Computed values

* the reaction CH3CH2I* → C2H5* + I* on Ru(0001) precovered with 2.5 acac per nm², 1.59 nm² cell, acac: acetylacetonate: harmonic transition-state theory on optB88-vdW//rev-vdW-DF2 (remark: the same calculation in rev-vdW-DF2 missed its lab check on clean surfaces' barriers) 200 °C forward rate constant, log10(k/s⁻¹) 9.0, 300 °C forward rate constant, log10(k/s⁻¹) 9.7, 400 °C forward rate constant, log10(k/s⁻¹) 10.2, log10 of the reverse rate constant in s⁻¹ at 300 °C, per site at unit coverages 0.5
* decomposition of surface-bound MoOCl3 to surface-bound MoOCl2 and Cl on Mo(110) with 23.2 coadsorbed B atoms per nm², 1.12 nm² surface supercell: harmonic transition-state theory on r2SCAN+rVV10//rev-vdW-DF2 (remark: the same calculation in rev-vdW-DF2 missed its lab check on clean surfaces' barriers; may be too fast, as any rise to the separated fragments isn't counted) 200 °C forward rate constant, log10(k/s⁻¹) 8.9, 300 °C forward rate constant, log10(k/s⁻¹) 9.6, 400 °C forward rate constant, log10(k/s⁻¹) 10.0, reactive sticking coefficient at 300 °C (log10) 0.0